Calculated properties

Within LAK with a full core hole on r2SCAN geometries, an O atom (neighbours Ga at 1.86 Å (which has 3 O), Ga at 1.94 Å (5 O), In at 2.07 Å (7 O); 3.32 Å from the defect) at an O vacancy (charge 0; the missing O was bonded to 1 In and 2 Ga; nearest metals Ga at 1.6 Å, In at 1.6 Å, Ga at 2.7 Å, Ga at 3.0 Å and In at 3.2 Å) in amorphous ternary oxide containing indium and gallium in a mole ratio of 1 to 1 (remark: such values missed their lab check; a learned potential made the glass) is found to have a ΔE_onset (O K-edge XAS, relative to the same atom without the defect) of -0.36 eV and a ΔE_centroid (O K-edge XAS, relative to the same atom without the defect) of -0.09 eV. A pair made of a carbon dopant on a silicon site and a carbon dopant on an oxygen site in α-quartz silica (charge 0, C1 symmetry, atom: the defect's C nearest to O, with 2 O and 1 C as neighbours) was studied in DFT (r2SCAN), where its single-atom spring constant k_max along the stiffest direction with all other atoms clamped equals 77.8 eV/Å², its on-site force constant along the intermediate principal axis (all other atoms fixed) equals 53.7 eV/Å² and its on-site IFC (softest axis, other atoms fixed) equals 14.2 eV/Å². A carbon dopant on a silicon site in beta-silicon nitride (q = -2, C displaced from the lattice site after relaxation) was studied in DFT-PBEsol, where its shortest C–Si distance among the neighbors of C and of its initial site equals 1.97 Å, its C–Si bond-stretching force constant (closest Si atom among the neighbours of C and of its original site) equals 7.9 eV/Å², its d(C–N) for the 4th closest N atom among the neighbours of C and of its initial site equals 2.80 Å and its C–N stretching force constant for the 4th nearest N among the neighbors of C and of its initial site equals -0.1 eV/Å². Within hybrid DFT (HSE06), a pair made of a hydrogen interstitial defect and a vacant nitrogen site in GaN (gallium nitride) (minimum-energy configuration at every charge state) (remark: not checked against measurements) is found to have a relaxation volume of the defect with charge 0 of 1.9 Å3, a slope of the defect formation energy versus biaxial strain in the (001) plane (tensile positive) for charge state 0 of -62 meV/%, a minimum ∂E_form/∂ε over orientations, uniaxial tension along [100] with lateral relaxation, charge state 0 of -40 meV/% and a strain derivative of the defect formation energy for uniaxial stress along [100] (tensile strain positive), charge state 0, maximum over defect orientations of 17 meV/%. A manganese dopant on an aluminum site in α-alumina (isotropic average, defect density 1e20 cm-3, -1 charge state, 5 unpaired spins, electron-phonon scattering not included) was studied in PBEsol (partly with r2SCAN force constants) + T-matrix and Boltzmann transport (remark: the same calculation in r2SCAN missed its lab check on dopants that give free carriers; leaves out scattering by the defect's spin or reorientation), where its lattice thermal conductivity κL at 300 K in the mass-only approximation for defect scattering equals 33.8 W/m·K. The reaction O-H* + Ru(tmm)(CO)3 → O-Ru(CO)3(tmm·H)* (Ru(tmm)(CO)3 = tricarbonyl(trimethylenemethane)ruthenium) at a full inhibitor layer of butylphosphonic acid (bound by BuPO3H2 + OH* → PC4H10O3* + H2O; 3.3 per nm²), less one molecule per cell, on a-HfO2 with a surface OH coverage of 6.7 per nm² (1.19 nm² supercell) was studied in HSE06-D3(BJ)//r2SCAN+rVV10 (remark: not checked against measurements; a product has no bond to the surface, and might desorb; one patch of a glass that a learned potential made), where its ΔE_rxn (separated reactants → adsorbed products) equals -0.51 eV. Ru_W in a-W4N (arithmetic mean over sites) was studied in DFT (r2SCAN) (remark: a learned potential made the glass), where its Bader effective charge of Ru, positive for electron loss equals -0.61 e, its Bader volume of Ru equals 16.6 Å3, its atomic magnetic moment of Ru equals 0.0 Bohr magnetons and its first-neighbour distance of the Ru atom equals 2.34 Å. A Ga atom (bonded to 4 O; 3.67 Å from the defect) at an O vacancy (charge +2; the missing O was bonded to 1 Ga and 3 Zn; nearest metals Zn at 2.1 Å, Zn at 2.4 Å, Ga at 2.5 Å, Ga at 2.9 Å and Zn at 3.2 Å) in amorphous InGaZnO_x (In/Ga/Zn molar ratio 1/3/6) was studied in HSE06 on r2SCAN geometries (remark: such values missed their lab check; a learned potential made the glass; the structure isn't a minimum in HSE06; includes a lasting rearrangement of the glass), where its NQCC C_Q for Ga-71 equals -22.2 MHz. Mo at the Σ5 (210)[001] symmetric tilt grain boundary in fcc Ir (substituting for Ir, 3.03 solute atoms per nm²) was studied in PBEsol + Landauer transport (remark: the same calculation in r2SCAN missed its lab check on pure metals' clean boundaries; may not be converged), where its solute contribution to the specific grain boundary resistance equals 0.189 fΩ m², its specific resistance (resistance × area) equals 0.637 fΩ m², its average reflection probability R equals 56.8 % and its Landauer conductance per unit area equals 0.8914 ×10¹⁵ S/m². Within hybrid DFT (HSE06), a hafnium dopant on a lithium site in LiNbO3-type lithium tantalate (remark: this charge state isn't settled) is found to have a shortest Hf–O separation, defect charge +3 of 2.03 Å, a hafnium displacement from the lattice site in the +3 charge state of 0.01 Å, a shortest Hf–O separation, defect charge +2 of 2.06 Å and a hafnium displacement from the lattice site in the +2 charge state of 0.15 Å. Within r2SCAN ΔSCF, an O atom (neighbours In at 2.09 Å (which has 6 O), In at 2.14 Å (5 O), In at 2.17 Å (6 O), In at 2.20 Å (5 O); 3.01 Å from the defect) at an O vacancy (charge 0; the missing O was bonded to 4 In; nearest metals In at 1.6 Å, In at 1.8 Å, In at 2.2 Å, In at 2.5 Å and In at 3.6 Å) in In2O3 (amorphous) (remark: not checked against measurements; a learned potential made the glass) is found to have a core-electron binding energy shift ΔCEBE of O 1s from the O mean in the defect-free film of -0.16 eV. a Si dangling bond (backed by two N and one O) with Sb in place of the Si near the interface of SiO2 on Si3N4 (0.7 Å from interface 2 on the amorphous Si3N4 side) was studied in hybrid DFT (HSE06) (remark: one site in one model; not checked against measurements), where its passivation reaction energy (negative if exothermic) exchanging atoms with rhombohedral Sb and Si (Fermi level at mid-gap of amorphous Si3N4) equals 1.12 eV. F⁻ attack on a GeF3-OGe(OH)3 cluster representing GeO2 with Ge–O bond rupture in aqueous medium (associative pathway, 3 additional explicit waters, etchant concentration 1 mol/L) was studied in ωB97M-V/SMD//B3LYP-D4 (remark: this method missed its lab check; no saddle was found, so a constrained structure stands in for it; in ωB97M-V/SMD it lies below a neighboring minimum, so is no barrier from that side), where its Gibbs free energy change at 25 °C from the separated reactants to transition state 1 (Ge-F bond-forming step) equals 13.5 kJ/mol. the reaction COOH* → CO* + OH* on Si-terminated tetragonal MoSi2(112) was studied in r2SCAN+rVV10//rev-vdW-DF2 (remark: not checked against measurements), where its energy change of the surface reaction, each species adsorbed on its own equals -0.73 eV. Within LAK on r2SCAN geometries, an O atom (bonded to 2 In and 2 Zn; 3.46 Å from the defect) at an O vacancy (charge 0; the missing O was bonded to 3 In; nearest metals In at 1.8 Å, In at 1.9 Å, In at 2.3 Å, Zn at 3.1 Å and Zn at 3.2 Å) in amorphous ternary oxide containing indium and zinc in a mole ratio of 1 to 5 (remark: such values missed their lab check; a learned potential made the glass) is found to have a ¹⁷O NMR quadrupolar coupling parameter C_Q of -2.39 MHz. Within ωB97X-D3(BJ), gaseous Ni(allyl) (name: (allyl)nickel) is found to have a shortest central atom–ligand distance d(Ni–C) of 1.948 Å and a maximum centre-to-ligand Ni–C distance of 2.052 Å.